Calculated properties

According to HSE, WMoTe<sub>4</sub> (P-6m2, no. 187) has a calculated width of the largest electronic gap close to E<sub>F</sub> of 1.185 eV and a calculated energy gap between occupied and unoccupied states of 1.185 eV.

According to GGA-PBEsol, the (101) surface of MgTaNbO6 (P-421m) (8.4 Å film) has an electron affinity χ of 4.87 eV.

At the SevenNet-l3i5 (machine-learned potential) level, the (11-20) facet of GaAlO<sub>3</sub> (R3c, no. 161) (9.8 Å film) shows a surface formation energy of 1.50 J/m2.

According to GGA-PBEsol, the (100) facet of Ag<sub>2</sub>PdSn (Pmmn, no. 59) (7.0 Å film) has a work function of 4.63 eV.

At the DFT-LDA level, the (11-20) surface of GaAlNAs (P3m1) (7.0 Å film) shows a calculated band-gap energy of 0.89 eV.

According to GGA-PBE, a Cu<sub>i</sub><sup>0</sup> center in La<sub>3</sub>Sc<sub>2</sub>InN<sub>6</sub> (P3m1, no. 156) (36-atom cell) has a largest host-atom relaxation distance of 0.724 angstrom.

According to DFT-LDA, a two-dimensional (2D) nanosheet of BAs (P6<sub>3</sub>/mmc, no. 194) (3 layers) (remark: doubtful: the gap is so narrow that the bands may be crossed or inverted) has a calculated band-gap energy of 0.07 eV. As measured, bulk BAs (cubic, F-43m) has a band gap of 1.81 eV.

At the r²SCAN level, a V<sub>Te</sub><sup>0</sup> center (next to 3 Ge and 3 Sb) in a sheet of GeSb<sub>2</sub>Te<sub>4</sub> (28-atom cell) (remark: doubtful) shows an electron affinity χ of 5.01 eV.

At the PW91 level, As substituting for Si (site 5 of 5) in SnGeSi14 (P-42m) (1 in 28) shows a calculated width of the largest electronic gap close to E<sub>F</sub> of 0.307 eV and a calculated energy gap between occupied and unoccupied states of 0.000 eV.

According to GGA-PBE, PtNiSi<sub>2</sub> (Pmc2<sub>1</sub>, no. 26) has an E<sub>f</sub> of -0.59 eV/atom.

At the GGA-PBE level, NbMnB2 (Amm2) shows a calculated band-gap energy of 0.00 eV.

According to DFT-LDA, the (11-20) facet of BAlAsSb (P3m1, no. 156) (3.8 Å film) has an electron affinity χ of 4.55 eV.

According to HSE06@PBE, a (110)-oriented film of MgSiN<sub>2</sub> (about 10 Å thick (on the ordered crystal's own axes), with Hg for the outermost Mg) has a calculated minimum direct band gap of 3.594 eV.

At the GGA-PBE level, a V<sub>Mo</sub><sup>0</sup> center (site 2 of 2) in WMo<sub>3</sub>S<sub>8</sub> (Imm2, no. 44) (24-atom cell) (remark: doubtful) shows a total magnetization of the cell of 0.050 μ_B.

At the rev-vdW-DF2 level, a two-dimensional (2D) nanosheet of Sn<sub>3</sub>GeO<sub>4</sub> (I4mm, no. 107) (2 layers) (remark: doubtful) shows a m<sub>h</sub>* (harmonic average over directions) of 2.091 m_0.

According to rev-vdW-DF2, a Se<sub>Pb</sub><sup>0</sup> center in rock salt PbSe (Fm-3m, no. 225) (32-atom cell, Se-rich) (remark: doubtful) has a formation energy of 1.38 eV.

At the HSE03 level, a V<sub>Ti</sub><sup>0</sup> center (site 2 of 2) in HfTi<sub>3</sub>O<sub>8</sub> (C222, no. 21) (36-atom cell) shows a calculated width of the largest electronic gap close to E<sub>F</sub> of 2.059 eV, a calculated energy gap between occupied and unoccupied states of 1.352 eV, a total magnetization of the cell of 2 μ_B and a maximum site-projected spin moment of 0.808 μ_B.

At the PET-OMat-S (machine-learned potential) level, the (001) facet of Ni<sub>2</sub>GeSi (P2<sub>1</sub>/m, no. 11) (17.0 Å film) shows a surface formation energy of 1.25 J/m2.

According to GGA-PBEsol, the (001) surface of Hf2TaC3 (I4/mmm) (6.9 Å film) has a work function of 3.48 eV.

At the GGA-PBE level, PdSe<sub>2</sub> (Pa-3, no. 205) shows an electronic density of states near the Fermi level (within about 0.4 eV) of 0.574 states/eV per atom.

According to GGA-PBE, Sr2SnTiO6 (P4/mmm) has an atomic volume of 13.2 Å³ per atom.

According to GGA-PBEsol, Ge<sub>5</sub>C<sub>3</sub> (Cm, no. 8) has a cell length a of 10.92 angstrom, a unit-cell edge length b of 3.364 angstrom, a cell parameter along the c axis of 6.320 angstrom and a β angle of the conventional unit cell of 97.38 °.

According to PET-OMAD-S (machine-learned potential), GaSc2AlB2N6 (Cm) has a compression modulus of 166 GPa.

At the HSE06@PBE level, a sheet of BiSb3Se2Te4 (Pm) (2 layers) shows a calculated band-gap energy of 0.68 eV.